DFT results

When HfSb (space group P213) is calculated with r2SCAN+SOC, the density of states within about 0.4 eV of the Fermi level is 0.388 states/eV per atom.
We ran vdW-DF2 on BaAg3Te3 (space group R-3) and found that its density of states within about 0.4 eV of the Fermi level is 0.605 states/eV per atom.
When RuCo (space group R-3m) is calculated with DFT (PBEsol), the density of states within about 0.4 eV of the Fermi level is 1.374 states/eV per atom, the spin polarisation near the Fermi level is -10.83 % and the largest spin moment on one atom is 1.504 μB.
We ran r2SCAN meta-GGA on Ti2Cu3Al3 (space group Pmmm) and found that its density of states within about 0.4 eV of the Fermi level is 0.685 states/eV per atom.
We ran DFT-LDA on Na2CoSe2 (space group Ibam) (remark: not the ground state) and found that its density of states within about 0.4 eV of the Fermi level is 0.640 states/eV per atom, its spin polarisation near the Fermi level is -56.40 % and its largest spin moment on one atom is 2.111 μB.
When MgMnPd6 (space group I4mm) is calculated with HSE12s, the density of states within about 0.4 eV of the Fermi level is 0.417 states/eV per atom, the spin polarisation near the Fermi level is -46.13 % and the largest spin moment on one atom is 4.578 μB.
When Au3InSb (space group P3m1) is calculated with vdW-DF3-opt2, the density of states within about 0.4 eV of the Fermi level is 0.328 states/eV per atom.
We ran DFT (PBEsol) on a neutral vacancy on the Ni sublattice (next to 4 Fe, 4 Mn and 4 Ni) in MnFe3Ni4 (space group P2/m) (32-atom cell) and found that its density of states within about 0.4 eV of the Fermi level is 1.094 states/eV per atom, its spin polarisation near the Fermi level is 0.40 %, its net spin moment of the cell is 47.72 μB and its largest spin moment on one atom is 2.558 μB.
We ran HSEsol on Nb3In (space group Pm-3n) and found that its density of states within about 0.4 eV of the Fermi level is 1.038 states/eV per atom.
We ran PBEsol+D3(BJ) on Rb2Al3 (space group I4/mmm) and found that its density of states within about 0.4 eV of the Fermi level is 0.175 states/eV per atom.
We ran HSE06 hybrid DFT on Ba2MoO4 (space group I4/mmm) and found that its density of states within about 0.4 eV of the Fermi level is 0.304 states/eV per atom.
We ran r2SCAN meta-GGA on a neutral Ag antisite on the Cu site (12-fold site) in AgCu5P (space group P4/mmm) (28-atom cell) and found that its density of states within about 0.4 eV of the Fermi level is 0.319 states/eV per atom.